Computed values

Task: estimate the phonons alone in r2SCAN, at 300 K result for scandium nitride (Sc$_{8}$N$_{5}$) (R$\bar{3}$m, no. 166) (spin-orbit: if heavy).
Answer: phonon-limited electrical resistivity at 300 K 25.70 uOhm cm and electron λ$_{mfp}$ (300 K, r2SCAN, any SOC correction applied) 6.2 nm

Task: estimate the r²SCAN result for Ti$_{2}$PtGa intermetallic (I4/mmm, no. 139).
Answer: formation energy per atom -0.77 eV atom⁻¹

Experimentally, CaF2 (fluorite, Fm-3m) has a surface energy of 0.45 J/m² (controlled cleavage).
Task: estimate the r²SCAN result for a (331)-oriented surface of fluorite calcium difluoride.
Answer: specific surface energy 0.65 J/m²

Q: What does r²SCAN give for ordered ZnTe$_{0.25}$S$_{0.75}$ (R3m, no. 160)?
A: The volume per atom is 21.7 Å3/atom.

Task: estimate the r²SCAN result for SrLaZn$_{10}$ intermetallic (Pmmm, no. 47).
Answer: rigidity modulus 40 GPa and Young's modulus E 102 GPa

Task: estimate the r²SCAN result for magnesium zirconium nitride (MgZr$_{5}$N$_{6}$) (C2/m, no. 12).
Answer: line resistivity at 8 nm linewidth and 300 K (square cross-section, r2SCAN with any spin-orbit coupling correction) 34.9 uOhm cm, electron transport relaxation time τ$_{tr}$ at 300 K (Drude model, r2SCAN, incl. any SOC correction) 6.4 fs, resistivity due to phonon scattering at 77 K, calculated with Ziman's formula 1.92 uOhm cm, Drude plasma energy at the r2SCAN level, with any correction for the spin-orbit interaction 5.70 eV, temperature coefficient of the phonon-limited resistivity at 300 K (r2SCAN, with any spin-orbit correction) 0.441 % per K and resistivity anisotropy ρ$_{max}$/ρ$_{min}$ (r2SCAN, with any spin-orbit correction) 1.69

Q: What does PBEsol give for cobalt nickel silicide (CoNiSi$_{4}$) (R$\bar{3}$m, no. 166)?
A: The formation energy per atom is -0.56 eV atom⁻¹.

Task: estimate the r2SCAN+rVV10 result for Ho2ZnSb4 (P-4m2).
Answer: incompressibility 68 GPa

Task: estimate the r2SCAN, from the optical spectrum result for LaGaBi2 (P6/mmm).
Answer: conduction-electron plasma energy 3.41 eV

Task: estimate the r²SCAN result for CaSO3 (R-3).
Answer: calculated E$_{gap}$ 5.25 eV

Q: What does r²SCAN give for Mg4CdTe5 (R3m)?
A: The incompressibility is 38 GPa.

Q: What does r2SCAN+rVV10 give for Al4SiC4 (Pnma)?
A: The rigidity modulus is 135 GPa and the Young's modulus E is 324 GPa.